DFT results

When tetragonal HfCoIn5 [P4/mmm, no. 123] is calculated with DFT (r2SCAN), the density of states within about 0.4 eV of the Fermi level is 0.435 states/eV per atom. We ran PET-MAD-S 1.6 (machine-learned potential) on Zn2GaPN4 [I-4] and found that its volume is 11 Å³/atom. When a Ge atom occupying a C lattice site in hexagonal Ta4ZnC2P [P-6m2, no. 187] (1 in 8) is calculated with PET-OMAD-S (machine-learned potential), the substitution energy is 3.7 eV. When a monoclinic Co2P2O7(010) slab [P2_1/c, no. 14] (4.8 Å film) is calculated with DFT (r2SCAN) (remark: not the ground state), the magnetic moment is 0.5 μB/atom. We ran MACE-MPA-0 (machine-learned potential) on Bi8O8TeS3 [C2/m] and found that its shear modulus (Hill average) is 25.59 GPa, its Young's modulus (Hill average) is 68.65 GPa, its highest zone-centre vibration of the computed cell is 516.9 cm⁻¹, its energy of mixing from Bi2O2S and Bi2O2Te in the Pnnm structure is 14.51 meV/atom, its Poisson's ratio (Hill average) is 0.341 and its longitudinal speed of sound in a polycrystal is 3.445 km/s. When triclinic ordered MgTe0.25Se0.25S2.5 [P-1, no. 2] is calculated with DFT (r2SCAN), the density of states within about 0.4 eV of the Fermi level is 0.229 states/eV per atom. We ran LDA (VWN) on monoclinic Ba2Sr4N3H3 [C2/m, no. 12] and found that its electron effective mass is 0.56 m_e. We ran r²SCAN+rVV10 on Mg substituting for Hf in cotunnite HfO2 [Pnma] (1 in 8) and found that its calculated widest gap near the Fermi level is 3.595 eV and its calculated gap between filled and empty levels is 0.213 eV. As measured, undoped HfO2 (amorphous) has a band gap of 5.7 eV (electron energy loss spectroscopy). We ran DFT (LDA) on a sheet of MgBi2F12 [P-1] (1 layer) and found that its ionization potential is 10.4 eV. We ran DFT (LDA) on a Br atom occupying a Te lattice site (site 2 of 3) in monoclinic ordered ZnSe0.5Te0.5 [Cm, no. 8] (1 in 9) and found that its calculated widest gap near the Fermi level is 0.647 eV and its calculated gap between filled and empty levels is 0.000 eV. When undoped ZnSe0.5Te0.5 (alloy, F-43m) is measured, the band gap is 2.12 eV. We ran DFT (LDA) on the (100) surface of stannite Ag2CdGeSe4 [I-42m] (11.7 Å film) (remark: doubtful: it includes the strain energy of another functional's geometry) and found that its surface energy is 0.6 J/m2. We ran DFT-PBEsol on orthorhombic Fe6Co2PdPtNi6 [Fmm2, no. 42] and found that its magnetic moment is 1.5 μB/atom. We ran PET-MAD-S 1.6 (machine-learned potential) on neutral antisite Te on the Se sublattice in a sheet of ordered Zr0.5Ti0.5SeTe (36-atom cell, from the pure elements) and found that its formation energy is 0.7 eV. We ran hybrid DFT (HSE06) on orthorhombic TiPt4 [Imma, no. 74] (remark: doubtful: it includes the strain energy of another functional's geometry) and found that its formation energy is -0.8 eV/atom. When MnFeS2 [P-4m2] is calculated with HSEsol, the magnetic moment is 1.8 μB/atom. When monoclinic ordered AgBS0.5Se1.5 [C2, no. 5] is calculated with PBEsol+D3(BJ) (remark: doubtful: it includes the strain energy of another functional's geometry), the formation energy is -0.1 eV/atom. We ran DFT (r2SCAN) on a neutral Sn-site vacancy (site 2 of 2) in tetragonal MgSn3 [I4/mmm, no. 139] (32-atom cell, Mg-rich) and found that its formation energy is 0.1 eV. When neutral antisite Cl on the Os sublattice in a sheet of OsO2Cl2 (20-atom cell) is calculated with r²SCAN+SOC (remark: doubtful), the density of states within about 0.4 eV of the Fermi level is 0.447 states/eV per atom. We ran PBEsol+DMFT on tetragonal Fe4Pt2Pd2GaSi2Ge [I4mm, no. 107] and found that its largest lasting moment of a d shell in the paramagnet is 1.736 μB and its largest instantaneous moment of a d shell is 2.266 μB. When Ti3Pt4Si4 [Immm] is calculated with DFT (r2SCAN), the elastic Debye temperature is 382.8 K. When neutral antisite Zr on the Ni sublattice (6-fold site) in hexagonal LaZrNi8B2 [P6/mmm, no. 191] (36-atom cell, from the pure elements) is calculated with DFT (r2SCAN), the formation energy is 0.2 eV. When W substituting for Mo in MoMn2Ga [P4/mmm] (25% W) is calculated with DFT (LDA) (remark: doubtful), the net spin moment of the cell is 0.005 μB. When the (100) surface of AgIn4 [I4/m] (3.4 Å film) is calculated with DFT-PBEsol, the surface energy is 0.6 J/m2. When a tetragonal BeHg3Te4(100) slab [I-42m, no. 121] (15.7 Å film) is calculated with LAK (remark: doubtful: the cells may differ in a second way, such as a distortion that only some of them made, so their differences needn't come from the stated change), the ionization potential is 5.1 eV.